Simulation summary

r2SCAN+rVV10 predicts that orthorhombic KCaF3 [No. 62] has a magnetization M of 0.00 μB/atom. DFT (r2SCAN) gives RaCu2S2 [C2/m] a magnetization M of 0.00 μB/atom. DFT (r2SCAN) gives Sr4Al6O12Te [No. 217] a magnetization M of 0.00 μB/atom. DFT (r2SCAN) predicts that CrB-type LaGa has a magnetization M of 0.04 μB/atom. DFT (r2SCAN) gives CaLaCuO4 [I4mm] a magnetization M of 0.00 μB/atom. r2SCAN+rVV10 gives LaPt [No. 63] a magnetization M of 0.00 μB/atom. BEEF-vdW gives NaScO2 [P63/mmc] a magnetization M of 0.00 μB/atom. r2SCAN+rVV10 gives YPaO4 [No. 141] a magnetization M of 0.00 μB/atom. DFT (r2SCAN) gives LuY2Pt [Pnma] (remark: the magnetic order is undecided) a magnetization M of 0.11 μB/atom. rev-vdW-DF2 gives Ag2HfCl6 [No. 162] a magnetization M of 0.00 μB/atom. DFT (r2SCAN) predicts that Ra2Pt2SiP [No. 4] has a magnetization M of 0.00 μB/atom. DFT (r2SCAN) predicts that zircon DyVO4 (remark: 4f moments left out) has a magnetization M of 0.00 μB/atom.